Sn2PbZrO6 (Fm-3m) / PBE / hole mass (harmonic mean over directions): 0.474 m_e
In2GaP3 (Imm2), -1.6% uniaxial deformation along [010] / PBEsol / hole mass (harmonic mean over directions): 0.150 m_e / energy relative to the unstrained cell: 2.022 meV/atom / uniaxial stress, positive in tension: -1.695 GPa
PbSc2ZrO6 (R32) / PBEsol / hole mass (harmonic mean over directions): 2.958 m_e
Pb5Se2Te3 (C2/m), -0.5% biaxial strain in the (001) plane / r2SCAN (remark: doubtful) / hole mass (harmonic mean over directions): 0.112 m_e
WMoO6, sheet, -2% biaxial strain in its plane / r2SCAN / hole mass (harmonic mean over directions): 1.141 m_e / mean in-plane stress, positive in tension: -5.015 N/m
MgZn4S4Se (R3m), +1.5% uniaxial deformation along [0001] / PBEsol (remark: doubtful: the cell isn't fully relaxed) / hole mass (harmonic mean over directions): 0.515 m_e / energy relative to the unstrained cell: 1.464 meV/atom / uniaxial stress, positive in tension: 1.702 GPa
Al2InGaO6 (R3) / rSCAN (remark: doubtful) / hole mass (harmonic mean over directions): 1.939 m_e
Sc7InN8 (Cmmm) / r2SCAN / hole mass (harmonic mean over directions): 0.395 m_e
SnSi7C8 (P3m1) / PBEsol / hole mass (harmonic mean over directions): 0.616 m_e
Cd6Se5Te (Cm), +1.6% biaxial strain in (100), no Poisson relaxation / LDA (remark: doubtful: the gap is so narrow that the bands may be inverted) / hole mass (harmonic mean over directions): 0.103 m_e
Mg3CdN2I2 (Cmm2) / PBEsol (remark: doubtful) / hole mass (harmonic mean over directions): 0.570 m_e
NaICl2 (R-3m) / SCAN / hole mass (harmonic mean over directions): 1.568 m_e
W2S3Se, freestanding sheet / PBEsol / hole mass (harmonic mean over directions): 0.427 m_e
rhombohedral BiFeO3 (R3c) / WC / hole mass (harmonic mean over directions): 2.746 m_e / largest spin moment on one atom: 3.563 μB; vs expt.: ordered moment = 3.8 μB (for Fe, approximate)
In2Ga3AlN6 (P3m1) / r2SCAN / hole mass (harmonic mean over directions): 0.463 m_e
Cd2SSe, sheet / LAK / hole mass (harmonic mean over directions): 0.279 m_e
Cd5S4Se (R3m) / PBEsol / hole mass (harmonic mean over directions): 0.303 m_e
Ge3SnTi2O9 (P4/mmm) / PBEsol / hole mass (harmonic mean over directions): 1.396 m_e
GaAl2AsSb2 (Imm2) / PW91 / hole mass (harmonic mean over directions): 0.121 m_e
MgZr2O5 (Cmcm) / PBE (remark: doubtful) / hole mass (harmonic mean over directions): 1.368 m_e
PbHgSSe (R3m) / PBEsol / hole mass (harmonic mean over directions): 0.539 m_e
B2NP (P-6m2), under an applied pressure of 2 GPa / PBE+D3(BJ) / hole mass (harmonic mean over directions): 0.095 m_e
WMoSe4 (P-3m1) / rev-vdW-DF2 (remark: doubtful) / hole mass (harmonic mean over directions): 1.021 m_e
GaAl2P3 (Cc), +3.6% biaxial strain in the (010) plane / LDA / hole mass (harmonic mean over directions): 0.269 m_e
AlInN2 (R-3m) / PBE (remark: doubtful) / hole mass (harmonic mean over directions): 0.711 m_e
α-PbO2-type SnO2 (Pbcn), at 6 GPa / PW91 (remark: doubtful) / hole mass (harmonic mean over directions): 2.157 m_e
KInP2S7 (C2), (010) in-plane biaxial strain of +1.5% / PBEsol / hole mass (harmonic mean over directions): 1.069 m_e / energy relative to the unstrained cell: 1.191 meV/atom / mean in-plane stress, positive in tension: 0.573 GPa
HfZrSi2O8 (C2/m) / PBEsol (remark: doubtful) / hole mass (harmonic mean over directions): 2.491 m_e
TiSiC2 (P6_3mc), -1.5% uniaxial deformation along [1-100] / GLLB-SC / hole mass (harmonic mean over directions): 0.779 m_e
YSc2Ga2N5 (R3m) / LDA / hole mass (harmonic mean over directions): 0.659 m_e
CdTaVO6 (P-1), P-1 order with 67% unlike pairs / PBE+U (remark: doubtful) / hole mass (harmonic mean over directions): 1.438 m_e
Li2BiNbO6 (Amm2), -3% uniaxial strain along [010] / LAK (remark: doubtful) / hole mass (harmonic mean over directions): 3.889 m_e